According to DD-RSH-CAM, a Zn_Y center in yttrium aluminum garnet (Y3Al5O12) (remark: this charge state isn't settled) has a minimum Zn–O interatomic distance in charge state +3 of 1.98 angstrom and a Zn displacement from the ideal lattice site, charge state +3 of 0.74 angstrom.